Simulation summary

* SrMgPd2Si2 [P-3m1]: HSE12 average DOS within approximately ±0.2 eV of the Fermi level 0.276 states/eV per atom
* RuPtCu2Al2 [Fmm2]: DFT-PBEsol average DOS within approximately ±0.2 eV of the Fermi level 0.527 states/eV per atom
* orthorhombic Nb₃B₄ (niobium boride) [Immm, no. 71]: DFT-r2SCAN average DOS within approximately ±0.2 eV of the Fermi level 0.279 states/eV per atom, GH 215.0 GPa, modulus of elasticity (Hill average) 514.8 GPa, Poisson's ratio νH in the Hill approximation 0.197, vL (polycrystal) 8.833 km s⁻¹, aggregate shear-wave velocity VS 5.426 km s⁻¹
* Zr6Mo [R-3]: GAM average DOS within approximately ±0.2 eV of the Fermi level 1.309 states/eV per atom
* orthorhombic InB₃AsSb₃ [Pmm2, no. 25]: mTASK average DOS within approximately ±0.2 eV of the Fermi level 0.186 states/eV per atom
* cubic IrPb₂ intermetallic [Fm-3m, no. 225]: sX-LDA average DOS within approximately ±0.2 eV of the Fermi level 0.341 states/eV per atom, avg. Fermi velocity vF 9.610 10⁵ m/s
* Nb2Mo5 [I4/mmm], +1.6% uniaxial strain along [110]: AM05 average DOS within approximately ±0.2 eV of the Fermi level 0.538 states/eV per atom
* orthorhombic Ni₂GeSi [Pmc2₁, no. 26], uniaxially strained by +1.6% along [100]: DFT-r2SCAN (remark: doubtful: the k-mesh, or the interpolation on it, may be too coarse) average DOS within approximately ±0.2 eV of the Fermi level 0.265 states/eV per atom
* Sc4ZrCd5 [P4/mmm]: DFT-r2SCAN average DOS within approximately ±0.2 eV of the Fermi level 0.886 states/eV per atom, GH 36.96 GPa, modulus of elasticity (Hill average) 95.71 GPa, C11 99.64 GPa, C12 65.98 GPa, C13 68.01 GPa
* cubic AlYCu₂ intermetallic [Fm-3m, no. 225]: WC average DOS within approximately ±0.2 eV of the Fermi level 0.378 states/eV per atom, avg. Fermi velocity vF 6.192 10⁵ m/s
* trigonal Cu₂SnP₂ (copper tin phosphide) [P-3m1, no. 164]: DFT-r2SCAN average DOS within approximately ±0.2 eV of the Fermi level 0.419 states/eV per atom
* orthorhombic PdCo₃B₂ (palladium cobalt boride) [Fmm2, no. 42]: DFT-r2SCAN average DOS within approximately ±0.2 eV of the Fermi level 0.632 states/eV per atom, spin polarization ratio near the Fermi energy -62.20 %, maximum local spin moment 1.497 μ_B
* tetragonal Ba₂HfTaO₆ (barium hafnium tantalum oxide) [P4/mmm, no. 123]: DFT-PBEsol average DOS within approximately ±0.2 eV of the Fermi level 0.226 states/eV per atom, GH 97.86 GPa, modulus of elasticity (Hill average) 249.4 GPa, C11 308.3 GPa, C12 153.4 GPa, C13 90.84 GPa
* cubic Ti₇Co intermetallic [Im-3m, no. 229]: HISS average DOS within approximately ±0.2 eV of the Fermi level 1.334 states/eV per atom
* cubic LuAgCuAl intermetallic [F-43m, no. 216]: DFT (LDA) average DOS within approximately ±0.2 eV of the Fermi level 0.356 states/eV per atom, avg. Fermi velocity vF 6.761 10⁵ m/s
* rhombohedral WMo₂Ni intermetallic [R-3m, no. 166], cell parameters taken from NbMo₂Ni: vdW-DF-cx average DOS within approximately ±0.2 eV of the Fermi level 0.975 states/eV per atom, avg. Fermi velocity vF 4.137 10⁵ m/s
* Pt3SSe3Te2 [Cm], +1% biaxial strain in the (001) plane: rev-vdW-DF2 average DOS within approximately ±0.2 eV of the Fermi level 0.311 states/eV per atom, E_strain 2.198 meV atom⁻¹, average in-plane stress (tensile positive) 1.516 GPa
* tetragonal Hf₂Ru₃N₅ (hafnium ruthenium nitride) [I4/mmm, no. 139]: DFT-r2SCAN average DOS within approximately ±0.2 eV of the Fermi level 0.407 states/eV per atom, spin polarization ratio near the Fermi energy -41.41 %
* cubic Ir₇Hg intermetallic [Fm-3m, no. 225]: DFT-PBEsol (remark: doubtful) average DOS within approximately ±0.2 eV of the Fermi level 1.043 states/eV per atom
* orthorhombic V₂CoAl intermetallic [Immm, no. 71]: DFT-PBEsol average DOS within approximately ±0.2 eV of the Fermi level 0.623 states/eV per atom, avg. Fermi velocity vF 2.940 10⁵ m/s
* rhombohedral NbMoS₄ (niobium molybdenum sulfide) [R3m, no. 160]: DFT (LDA) (remark: doubtful: the average over energy may be far from the value at the Fermi level itself, and can even change the other way) average DOS within approximately ±0.2 eV of the Fermi level 0.449 states/eV per atom
* hexagonal YPtP (yttrium platinum phosphide) [P-6m2, no. 187]: vdW-DF3-opt1 average DOS within approximately ±0.2 eV of the Fermi level 0.389 states/eV per atom, avg. Fermi velocity vF 5.200 10⁵ m/s
* monoclinic Zr₂W₂N₃ (zirconium tungsten nitride) [C2/m, no. 12], uniaxially strained by +1.6% along [100]: DFT-PBEsol average DOS within approximately ±0.2 eV of the Fermi level 0.251 states/eV per atom, E_strain 2.888 meV atom⁻¹, uniaxial stress σ (positive in tension) 4.750 GPa
* cubic YFe₂ intermetallic [Fd-3m, no. 227]: DFT-r2SCAN average DOS within approximately ±0.2 eV of the Fermi level 1.052 states/eV per atom, spin polarization ratio near the Fermi energy -70.76 %, maximum local spin moment 2.505 μ_B [measured: ordered moment 1.77 μB (MgCu2 type, for Fe)]